DFT results

At the r2SCAN+U level, Mn4Pd9O26 in #58 shows a net magnetization of 0.00 μB per atom. At the PBE level, TaFe4Ge2 in R3m shows a D_calc of 9.88 g/cc, a decomposition energy ΔE_d (compound minus competing phases) of 7 meV per atom, an energy of cohesion of 5.22 eV/atom and a DOS(E_F) of 0.43 per eV per atom.